Simulation summary

formula & case & functional & remark & lower-bound log₁₀ uptake-rate ratio, Cu(111)/hydroxylated Si3N4, at 150 °C & lower-bound log₁₀ uptake-rate ratio, Cu(111)/hydroxylated Si3N4, at 250 °C & lower-bound log₁₀ uptake-rate ratio, Cu(111)/hydroxylated Si3N4, at 350 °C & upper bound on log₁₀(r_Cu(111)/r_Si3N4) for hydroxylated Si3N4 at 150 °C & upper bound on log₁₀(r_Cu(111)/r_Si3N4) for hydroxylated Si3N4 at 250 °C & upper bound on log₁₀(r_Cu(111)/r_Si3N4) for hydroxylated Si3N4 at 350 °C \\
\hline
bare Cu(111) versus β-Si3N4(0001) with 6.0 OH and 6.0 NH per nm² & initial uptake of bis(cyclopentadienyl)dimethylhafnium with no inhibitor, precursor at 10 Pa & transition-state theory on optB88-vdW//r²SCAN+rVV10 (no better than guessing on published processes) & r2SCAN+rVV10 missed its lab check on sticking probabilities; first steps on ideal surfaces, not a film's selectivity; the limits are for a further step that takes 1 s or no time; the slab has a lower form; this approach missed its lab check on selectivity; uptake on Cu(111) may be too high & -8.3 & -6.5 & -5.2 & -4.4 & -3.6 & -3.0 \\